First-principles data

With RPBE//rev-vdW-DF2, we obtain for decomposition of adsorbed RuCl(CO) to adsorbed RuCl and adsorbed CO on Al/Ru-terminated RuAl(110) (remark: this method puts whole depositions too far uphill) a reaction energy (each species adsorbed separately) of -0.58 eV. Calculations on an O atom (bonded to 1 In, 1 Ga and 1 Zn; 3.41 Å from the defect) at interstitial H (charge -1; as H on metal; nearest metals Zn at 1.6 Å, Ga at 1.7 Å, Ga at 3.5 Å, In at 3.5 Å and In at 3.6 Å) in amorphous In-Ga-Zn oxide (In:Ga:Zn = 1:1:2) with r2SCAN meta-GGA (remark: not checked against measurements; a learned potential made the glass; usually not the lowest form at this charge; without the cell's charged background, about 0.2 eV higher per unit of positive charge; with the core hole its sign may differ) yield an initial-state O 1s binding-energy shift (relative to its element's mean in the defect-free film) of -0.14 eV and an initial-state O 1s binding-energy shift (relative to the same atom without the defect) of -0.38 eV. With optB88-vdW//rev-vdW-DF2, we obtain for the reaction Al(dmap)(CH3)* → Al(dmap)* + CH3* on Al-terminated Ni2Al3(10-11) (dmap: 1-dimethylamino-2-propoxide) (remark: the same calculation in rev-vdW-DF2 missed its lab check) an activation barrier from the adsorbed reactant of 0.80 eV. With harmonic transition-state theory on r2SCAN+rVV10//rev-vdW-DF2, we obtain for the reaction Ti(N(CH3)2)Cl2* → TiCl2* + N(CH3)2* on Si-terminated C49-TiSi2(021) (axes a < c < b) (remark: the same calculation in rev-vdW-DF2 missed its lab check on barriers) a log10 of the forward rate constant in s⁻¹ (200 °C) of 10.1, a log10 of the forward rate constant in s⁻¹ (300 °C) of 10.5, a log10 of the forward rate constant in s⁻¹ (400 °C) of 10.8 and a log10 of the backward rate constant in s⁻¹ (300 °C, per site at unit coverages) of 7.2. With r2SCAN+rVV10, we obtain for the etch step (*O)2Si(OH)2 + HF(g) + HF(g) → (*O)2SiF(OH) + HF(g) + H2O(g) (HF replacing OH, with a second HF as the proton's relay) on amorphous SiO2 with 4.1 OH per nm² (at a site where one Si atom starts bonded to O at 1.60, O at 1.63, O at 1.64, O at 1.64 Å, 1.45 nm² cell) (remark: not checked against measurements; one patch of a glass that a learned potential made; one site of one small amorphous model; the surface is metastable, as it has a lower form) a co-adsorption energy of both molecules before reaction (negative if bound) of -1.33 eV, a reaction energy (from the separated reactants to the separated products) of -0.23 eV, a reaction energy (from the separated reactants to the separated products, at the best site found) of -0.31 eV, a reaction energy (from the separated reactants to the adsorbed products, before desorption) of -1.13 eV and a desorption energy of both gaseous products of 0.91 eV. Calculations on polar orthorhombic (Pca21) Hf0.5Zr0.5O2 with Ge on 6.25% of the cation sites and Ce on 6.25% of the cation sites (zero external stress, random alloy modelled by one Hf14Zr14Ge2Ce2O64 SQS) with r2SCAN+rVV10 (remark: not checked against measurements) yield a mean optical permittivity of 4.99. With transition-state theory on r2SCAN+rVV10, we obtain for the etch step CH3Cl(g) → CH3 (on 1 Ge) + Cl (on 1 Si) (CH3Cl breaking its C-Cl bond) on bare Si0.5Ge0.5(100) in the p(2×2) buckled-dimer reconstruction (periodic slab with a lateral area of 1.22 nm²) (remark: not checked against measurements; one random arrangement of the alloy) a log10 of the rate constant of crossing the barrier in s⁻¹ (from the adsorbed state, 25 °C) of 9.6, a log10 of the rate constant of crossing the barrier in s⁻¹ (from the adsorbed state, 250 °C) of 10.8 and a log10 of the rate constant of crossing the barrier in s⁻¹ (from the adsorbed state, 600 °C) of 11.6. Calculations on zinc-blende GaN doped with 18.8% Ca on the cation sublattice and compensated by 6.25% vacancies on the N sublattice (zero external stress, random alloy modelled by one Ga39Ca9N45 SQS) with HSE06 on r2SCAN+rVV10 geometries (remark: not checked against measurements) yield a highest filled level relative to the wurtzite phase's (aligned at the anions) of -0.07 eV and a lowest empty level relative to the wurtzite phase's (aligned at the anions) of 0.29 eV.